PBE run on Ba3Ti3O8 (C2/m), uniaxial [100] strain of -1% finished: unit cell dimension a = 9.989 Å, length of lattice vector b = 5.694 Å, lattice parameter c = 7.045 Å, density = 5.668 g/cm^3, average nearest-neighbor distance = 2.150 Å, minimum first-shell coordination distance d_min of O = 1.890 Å
LDA run on La5Sb3 (P63/mcm) (remark: doubtful) finished: mean density of states in a window of roughly ±0.4 eV centred on E_F = 1.021 states/eV per atom
HSE06 run on Ca6SnGeO2 (P4/mmm) finished: calculated smallest direct gap = 0.408 eV
PBE run on In5Al3N8 (P3m1), biaxially strained by +0.8% in the (0001) plane finished: electron effective mass = 0.08 m0